Computed values

[r2SCAN] amorphous In-Ga mixed oxide with a molar In-to-Ga ratio of 3:1, O atom (bonded to 4 In; 3.09 Å from the defect) at an O vacancy (charge 0; the missing O was bonded to 3 In and 1 Ga; nearest metals In at 1.8 Å, In at 2.0 Å, Ga at 2.1 Å, In at 2.7 Å and Ga at 3.7 Å) (remark: not checked against measurements; a learned potential made the glass; it may ionize in a larger cell; with the core hole its sign may differ): initial-state O 1s binding-energy shift (relative to its element's mean in the defect-free film) = 0.39 eV, initial-state O 1s binding-energy shift (relative to the same atom without the defect) = -0.11 eV
[r2SCAN+rVV10] parallel WSi₂N₄ bilayer sliding from AbBcBbA BcCaCcB to AbBcBbA CaAbAaC stacking, P = 2 GPa along the layer normal, ABC notation starting at the bottom, uppercase for anion sites (remark: this method missed its lab check): width of a shear domain wall (Frenkel-Kontorova model) = 5.90 nm
[LC-ωPBE-D3(BJ)/SMD//B3LYP-D4] breaking of the Si-O bond in a cluster model of SiO₂, Si(OH)₃-OSiH₃, on reaction with H₃PO₄ in the aqueous phase, 6 additional explicit water molecules, 1 M etchant, associative mechanism (remark: this method missed its lab check; a structure keeps a stray imaginary mode): Gibbs energy of the second intermediate relative to the separated reactants (adduct, 25 °C) = 62.6 kJ/mol
[HSE06 on r2SCAN geometries] a-In–Ga–Zn–O with cation ratio In:Ga:Zn = 1:2:1, Ga atom (bonded to 4 O at 1.82 to 1.86 Å), defect-free, melt-quenched sample 7 (remark: such values missed their lab check; a learned potential made the glass): quadrupole coupling C_Q of ⁷¹Ga = 12.1 MHz
[optB86b-vdW] a bilayer of GaSe-type GaInS2 (S-Ga-In-S from the bottom) on PtSe2 in AbC CbbC stacking, sites lettered from the bottom, anions in capitals, strained to a common lattice (remark: not checked against measurements): electrostatic potential step (vacuum above minus below) = -291.1 mV
[harmonic transition-state theory on optB88-vdW//rev-vdW-DF2] the reaction CH3OH* → CH2OH* + H* on Mo(110) precovered with 10.7 O per nm², 1.12 nm² cell (remark: the same calculation in rev-vdW-DF2 missed its lab check on clean surfaces' barriers; the layer has a lower arrangement that the search missed; any barrier to entering the layer is left out): log10 of the reaction probability per collision from the gas (300 °C, if the layer doesn't block it) = -5.3
[r2SCAN] Cu (Fm-3m), cleavage through a sheet of Ge on Cu sites in the (100) plane, 3.92 Ge per nm² or 1 per 4 primitive cells of the plane, neutral cell, cut between atomic planes 1.79 Å apart (remark: not checked against measurements): relaxed work of separation (both faces together) = 3.00 J/m²
[r2SCAN] amorphous In-Ga-Zn oxide (In:Ga:Zn = 4:1:1), defect-free (remark: such values missed their lab check; a learned potential made the glass): mean size of the quadrupole coupling C_Q of ⁶⁷Zn (highest of 7 quenched samples) = 30.5 MHz, scatter (1σ) of the mean size of the quadrupole coupling C_Q of ⁶⁷Zn (over 7 quenched samples) = 4.1 MHz, mean size of the quadrupole coupling C_Q of ⁷¹Ga (mean over 7 quenched samples) = 15.8 MHz, mean size of the quadrupole coupling C_Q of ⁷¹Ga (lowest of 7 quenched samples) = 13.6 MHz, mean size of the quadrupole coupling C_Q of ⁷¹Ga (highest of 7 quenched samples) = 17.9 MHz, scatter (1σ) of the mean size of the quadrupole coupling C_Q of ⁷¹Ga (over 7 quenched samples) = 1.6 MHz
[HSE06-D3(BJ) on r2SCAN+rVV10 geometries] bilayer of MoSiGeN4 (N-Ge-N-Mo-N-Si-N from the bottom) on MoSi2N4 midway between AbBcBbA BaAcAaB and AbBcBbA CbBaBbC stacking, stacking notation starts at the bottom, capitals mark anions, common in-plane lattice imposed on the layers (remark: not checked against measurements): electrostatic potential step (vacuum above minus below) = 600.1 mV
[r2SCAN+rVV10] a single Rh adatom on bare monoclinic HfO2(-111) (remark: this method missed its lab check on metal adatoms; one such structure, met by chance): adsorption energy from the free atom, once it has entered or rearranged the surface = -2.942 eV
[r2SCAN] IrO₂ (P4₂/mnm), interstitial Fe (Feᵢ) diffusion: Bader charge of Fe (in the lowest state) = 1.44 e, magnetic moment of Fe (in the lowest state) = 3.49 μB, relaxation volume (in the lowest state) = 11.7 Å³, shortest Fe-O distance (in the lowest state) = 1.94 Å, shortest Fe-Ir distance (in the lowest state) = 2.49 Å
[r2SCAN+rVV10] bare iridium (111) substrate, band of the antisymmetric deformation of CH3 bonded to Si (6 modes per cell) at the reacting site before the step Cl* + SiMe3* → SiMe3Cl (earlier: SiMe3Cl dissociates at its bond to Cl), lateral cell size 1.0 nm² (remark: such values missed their lab check in r2SCAN+rVV10): harmonic wavenumber of the band's lowest mode = 1410 cm-1, harmonic wavenumber of the band's highest mode = 1430 cm-1
[HSE06-D3(BJ)//r2SCAN+rVV10] (101) surface of α-cristobalite SiO₂ with 4.9 Q³ silanols per nm², reaction O-H* + La(iPrCp)3 → O-La(iPrCp)2* + iPrCpH (first ligand exchange), periodic cell with a 1.63 nm² cross section (remark: r2SCAN+rVV10 missed its lab check on barriers; crowded by its periodic images): activation barrier (from the adsorbed state) = 0.73 eV, transition-state energy (relative to the separated reactants) = -1.11 eV, reverse barrier (from the adsorbed products) = 0.59 eV
[r2SCAN+rVV10] hydroxylated monoclinic ZrO₂(001) surface (7.5 bridging OH/nm²), Zr atom (in C9H24N3Zr; bonded to 3 N, and to 3 O of the surface) of the adsorbed product of the step O-H* + Zr(NEtMe)4 → O-Zr(NEtMe)3* + HNEtMe, at a coverage of 0.93/nm² (remark: the product may have lower forms): shortest bond length Zr-N = 2.09 Å, longest bond length Zr-N = 2.20 Å, shortest bond length Zr-O (to the surface) = 2.17 Å, longest bond length Zr-O (to the surface) = 2.32 Å, height above the adsorbate-free surface's top heavy atom = 1.2 Å
[transition-state theory with Eckart tunneling on ωB97M-V//ωB97X-D3(BJ)] homogeneous gas-phase protolytic reaction between SiCl₄ and CH₃C(O)OH producing SiCl₃OC(CH₃)(O) and HCl (remark: this method missed its lab check on rates; part of the path wasn't followed, so the barrier may be higher): log10 of the reaction probability per collision (100 °C, high-pressure limit) = -13.8, log10 of the reaction probability per collision (200 °C, high-pressure limit) = -12.1, log10 of the reaction probability per collision (300 °C, high-pressure limit) = -10.9, log10 of the reaction probability per collision (400 °C, high-pressure limit) = -10.1
[rev-vdW-DF2//r2SCAN+rVV10] hydroxylated α-Al₂O₃(0001), with 15.3 bridging OH per nm², reaction O-H* + Al(iPr)3 → O-Al(iPr)2* + C3H8 (first ligand exchange), periodic cell with a 1.37 nm² cross section (remark: r2SCAN+rVV10 missed its lab check on barriers; the saddle covers only part of the step): activation barrier (from the adsorbed state) = 0.67 eV, transition-state energy (relative to the separated reactants) = -0.75 eV, reverse barrier (from the adsorbed products) = 2.24 eV, overall barrier (largest rise from any state to a later one, desorption included) = 0.67 eV
[r2SCAN+rVV10] a free-standing (010) film of 6 cation layers cut from polar orthorhombic (Pca21) ZrO2, polar axis c, 2×1 cell, bare, doped with 1 La for Zr and 1 interstitial H per 54 Å² cell, dopants in the second cation layer (remark: not checked against measurements): mean effective coordination number of La = 6.8, mean bond length of La = 2.440 Å, mean Bader charge of La = 2.17 e, shortest distance from La to H = 3.06 Å, mean change in the bond vectors far from the dopants = 0.02 Å
[PBEsol ΔSCF on r2SCAN+rVV10 geometries] Si(100)-(2×1), with one H on each dimer atom, F atom (in C4F5; bonded to C; F-C 1.31 Å; one of 4 alike) of reacted hexafluorobutadiene (split into C4F5 (on Si) and F (on Si)), coverage 0.85 per nm² (remark: not checked against measurements; other products may be lower): core-level F 1s binding-energy shift (relative to F bonded to C in gaseous C4F6, F-C 1.31 Å) = -1.92 eV
[rev-vdW-DF2] Pd-substituted NbSi₂(10-12) (Si-terminated, one Si → Pd, site depth 1.9 Å) (remark: this method missed its lab check on pure metals): substitution energy (Pd taken from solid Pd, Si returned to solid Si) = 1.13 eV, segregation energy (from the like site 4.1 Å deep, negative if this site is favored) = -0.26 eV
[HSE06] interstitial O near the SiO₂/Si(001) interface, 0.4 Å into Si, measured from interface 1, 2 Si bonds (q = +2), 2 Si bonds (q = -2) (remark: one site in one model; its rebonding leaves an atom further out short of a bond): net spin moment (charge state -1) = 1 μB, length of the O atom's shortest bond, to Si (charge state -1) = 1.592 Å, intrinsic atomic orbital (IAO) charge of the O atom (charge state -1) = -0.93 e, largest Hirshfeld spin of one atom, on Si (charge state -1) = 0.51 μB
[HSE06 ΔSCF on r2SCAN+rVV10 geometries] hydroxylated bixbyite In₂O₃(111) surface with 3.4 bridging OH groups per nm², C atom (in C9H17N2Zr; bonded to 3 H and N; 0.9 Å above the adsorbate-free surface's top heavy atom) of the adsorbed product of the step O-H* + ZrCp(NMe2)3 → O-Zr(C5H5)(NMe2)2* + HNMe2, at a coverage of 0.56/nm² (remark: its lab check passed, but had no case like this; the product may have lower forms): core-level C 1s binding energy (from the vacuum level of the adsorbate-free surface, calibrated to one measured line) = 290.39 eV
[PBE0-D3(BJ)/SMD//B3LYP-D4] solution-phase reaction SiH₂(CH₃)₂ + H₂O → SiH(OH)(CH₃)₂ + H₂ (solvent: water), undissociated species, c = 1 mol/L, pure H2O as implicit solvent only (remark: checked against only a few measurements): Gibbs energy of reaction at 25 °C = -65.4 kJ/mol
[rev-vdW-DF2] the reaction Zn(C2H5)2* → Zn(C2H5)* + C2H5* on Ru(0001) precovered with 3.1 Me-amd per nm², 1.59 nm² cell, Me-amd: N,N'-dimethylacetamidinate: Zn-C distance in the transition state (breaking bond) = 2.21 Å, magnitude of the transition state's imaginary frequency (rigid slab) = 40 cm-1, net Bader charge on the adsorbate in the transition state = -0.23 e, zero-point correction to the forward barrier = 0.01 eV
[r2SCAN] Pb-doped InGaZnO₄ (R3m, 11.1% of In sites substituted, 1.4×10²¹ cm⁻³), layered Ga/Zn ordering, periodically repeated neutral impurities, r2SCAN lattice of the pure host crystal, spin-orbit coupling not included (remark: not checked against measurements; its carriers are neither clearly free nor bound): mean energy of the minority-spin Pb s level in the conduction band (above the valence band edge) = 1.93 eV, bottom of the minority-spin Pb s level in the conduction band (above the valence band edge) = 1.76 eV, top of the minority-spin Pb s level in the conduction band (above the valence band edge) = 2.04 eV, filling of the minority-spin Pb s level in the conduction band = 0.0 %, share on Pb of the minority-spin Pb s level in the conduction band = 32 %